First-principles data

bare rutile TiO2(110), ordered monolayer of the alcohol C10H5F17O (R-OH → RO* + H*, R = 1H,1H,2H,2H-perfluorodecyl, H* on a surface anion), 3.49 molecules per nm², 2 per cell by rev-vdW-DF2 (remark: this kind of calculation missed its lab check; sensitive to the slab's thickness; such changes were mostly too negative; protons moved, so the layer isn't quite the equation's product) → work function shift ΔΦ on coating (vacuum-level step, excluding band bending) -0.18 eV
HfO2 (space group Pca2_1), N dopant on an O site (N_O), O site in a shell of 3 Hf, mean radius 2.10 Å, charge states +4 and +3 with net moments of 1 μB and 0 μB respectively by DD-r2SCAN (remark: it has rearranged away from the named sites; one charge is never the lowest (negative U)) → configuration coordinate displacement ΔQ for the +4/+3 transition 2.96 amu^½ Å, largest single-atom relaxation between charge states +4 and +3 0.19 Å
single Si vacancy in the near-interface region of HfO2 on (001)-oriented Si, 1.6 Å into the Si from interface 2, the lower (001) face of Si against HfO2, at a site bonded to 4 Si by HSE06 hybrid DFT (remark: one site in one model; a metastable level; a nearby site is lower; a lower state of another sort isn't counted; includes a wider rearrangement of the stack; not converged with the cell's size; a charge may be bound only by the small cell; this method missed its lab check; includes rebonding) → optical (vertical) transition level ε_opt(0→-1) above the valence band edge of Si 1.09 eV, relaxation energy after the vertical transition from charge 0 to -1 0.72 eV, configuration coordinate displacement ΔQ for the 0/-1 transition 22.1 amu^½ Å
bilayer of GaSe-type GaInS2 (S-In-Ga-S from the bottom) on SnSe2 in AbC CbbC stacking, stacking sequence read from the bottom up, capital letters denote anions, lattice-matched by strain by r2SCAN+rVV10 (remark: not checked against measurements) → energy relative to AbC AccA stacking 71.17 meV per unit cell, vertical distance between the nearest atomic planes of adjacent layers 3.789 Å, ΔV (top vacuum − bottom vacuum) 343.8 mV
the aqueous oxidation of the Si-Si bond of Si(SiH3)F2-SiH3 (a cluster model of silicon) by HO2⁻, 1 further explicit water, etchant at 1 mol/L, an alternative to the lowest path found, multistep oxidation by PBE0-D3(BJ)/SMD//B3LYP-D4 (remark: this method missed its lab check; rough, as a constrained structure stands in for a saddle; with so few waters the barrier may be far off) → overall free-energy barrier ΔG‡ (25 °C, largest climb from the reactants or any earlier minimum) 29.5 kJ/mol
hydroxylated MgO(111), 13.1 bridging OH/nm², reaction O-H* + TiCl4 → O-TiCl3* + HCl (first ligand exchange), A = 0.91 nm² per surface cell by RPBE//r2SCAN+rVV10 (remark: r2SCAN+rVV10 missed its lab check on barriers; a lower path may exist; the path was followed in a higher electronic state; the saddle may be that of another motion) → activation barrier relative to an intermediate 0.44 eV, ETS relative to separated reactants 0.43 eV, energy barrier of the reverse surface reaction, from adsorbed products 1.05 eV, effective energy barrier including the desorption step (largest climb from any state to any later state) 0.44 eV
elementary step SiI2CH2CHCH2* → SiICH2CHCH2* + I* at the Co/Si-terminated (110) surface of CoSi2 by RPBE//rev-vdW-DF2 → Ea from the adsorbed reactant 0.07 eV
Al(N(CH3)2)3* + CuI* → Al(N(CH3)2)3I* + Cu* on the Al/Cu-terminated (101) surface of θ-CuAl2 by harmonic transition-state theory on RPBE//rev-vdW-DF2 (remark: the path may rise further; only an estimate, as no saddle converged) → log10 of the forward rate constant in site⁻¹ s⁻¹ at 200 °C and unit coverages -2.6, log10 of the forward rate constant in site⁻¹ s⁻¹ at 300 °C and unit coverages -0.1, log10 of the forward rate constant in site⁻¹ s⁻¹ at 400 °C and unit coverages 1.6, log10 kb (s⁻¹ per site, unit coverages) at 300 °C 6.9